Calculated properties

r2SCAN ΔSCF on r2SCAN+rVV10 geometries predicts that a surface Ga atom (bonded to 3 O, and to N of the adsorbate; level with the adsorbate-free surface's top heavy atom; Ga-O 1.82 to 1.95 Å, Ga-adsorbate N 2.01 Å) beside reacted SiMe2(NMe2)2 (split into C4H12NSi (on Ga and O) and C2H6N (on Ga)) on clean β-Ga2O3(010) slab (coverage 0.73 per nm²) (remark: its lab check passed, but had no case like this; the surface is metastable, as it has a lower form; other products may be lower) has a Ga 2p3/2 relative binding energy (substrate line set to zero) of 0.66 eV, a Ga 2p3/2 core-level shift excluding final-state screening, relative to the same line of the substrate of 0.81 eV and a Ga 2p3/2 core-level shift from the substrate line (final-state part only) of -0.15 eV. HSE06 ΔSCF on r2SCAN+rVV10 geometries gives a surface Ga atom (bonded to 3 N, and to O of the adsorbate; level with the adsorbate-free surface's top heavy atom; Ga-N 1.91 to 1.98 Å, Ga-adsorbate O 1.87 Å) beside reacted hexafluoroacetylacetone (enol) (split into C5HF6O2 (on Ga and N) and H (on N)) on clean (10-10)-oriented GaN surface (coverage 1.01 per nm²) (remark: its lab check passed, but had no case like this; other products may be lower) a Ga 2p3/2 relative binding energy (substrate line set to zero) of 0.80 eV. r2SCAN ΔSCF on r2SCAN+rVV10 geometries predicts that a surface Ga atom (bonded to 4 O, and to N of the adsorbate; 1.0 Å below the adsorbate-free surface's top heavy atom) beside the adsorbed product of the step O-Zr(NMe2)3* + H2O → O-Zr(NMe2)2(OH)* + HNMe2 (earlier: Zr(NMe2)4 binds at O-H and loses NMe2 as HNMe2) on amorphous InGaZnO4 with 6.9 OH per nm² (coverage 0.86 per nm²) (remark: its lab check passed, but had no case like this; one small patch, and a learned potential made the glass; the surface is metastable, as it has a lower form; the product may have lower forms) has a Ga 2p3/2 relative binding energy (substrate line set to zero) of 0.06 eV, a Ga 2p3/2 core-level shift excluding final-state screening, relative to the same line of the substrate of -0.15 eV and a Ga 2p3/2 core-level shift from the substrate line (final-state part only) of 0.21 eV. HSE06 ΔSCF on r2SCAN+rVV10 geometries predicts that a surface Ga atom (bonded to 3 As, and to P of the adsorbate; 0.6 Å below the adsorbate-free surface's top heavy atom) beside intact adsorbed PH3 on clean (110)-oriented In0.5Ga0.5As surface (coverage 0.69 per nm²) (remark: its lab check passed, but had no case like this; the alloy is an ordered stand-in) has a Ga 2p3/2 relative binding energy (substrate line set to zero) of 0.07 eV. HSE06 ΔSCF on r2SCAN+rVV10 geometries predicts that a surface Ga atom (bonded to 3 As, and to O of the adsorbate; 0.5 Å below the adsorbate-free surface's top heavy atom) beside intact adsorbed HCOOH on clean (110)-oriented GaAs surface (coverage 0.74 per nm²) (remark: its lab check passed, but had no case like this) has a Ga 2p3/2 relative binding energy (substrate line set to zero) of 0.22 eV. PBEsol ΔSCF on r2SCAN+rVV10 geometries gives a Ga atom (in C2H6GaO; bonded to O and C, and to 2 O of the surface) of the adsorbed product of the step O-GaEt2* + H2O → O-GaEt(OH)* + C2H6 (earlier: GaEt3 binds at O-H and loses Et as C2H6) on bixbyite-phase In2O3(111) after hydroxylation, with 3.4 OH/nm² in bridging positions (coverage 0.56 per nm²) (remark: not checked against measurements; the product may have lower forms) a ΔE_B Ga 2p3/2 relative to GaEt3 in the gas phase, Ga with 3 C neighbours of -1.31 eV.